Computed values

[HSE06 on r2SCAN geometries] amorphous InGaZnO4 (cooled at 3 K/ps), Zn atom (bonded to 4 O; 3.46 Å from the defect) at an O vacancy (charge 0; the missing O was bonded to 2 Ga and 1 Zn; nearest metals Zn at 1.4 Å, Ga at 1.6 Å, Ga at 2.6 Å, Ga at 3.2 Å and Zn at 3.5 Å) (remark: such values missed their lab check; a learned potential made the glass): C_Q (e²qQ/h) of ⁶⁷Zn = 13.0 MHz